DFT results

formula	symmetry	functional	result
monoclinic CeGeRuSi	P2₁/m	DFT-HSE06	calculated band gap E_g 0.0 eV
Ca3GaSn3	C2/m	DFT-r2SCAN	Ga 4s electron count per atom (filled states) 1.3; band center ε_4s − E_F of occupied Ga states -6.66 eV; Ga 4p electron count per atom (filled states) 2.4; band center ε_4p − E_F of occupied Ga states -3.41 eV; Sn 5s electron count per atom (filled states) 1.5; band center ε_5s − E_F of occupied Sn states -7.46 eV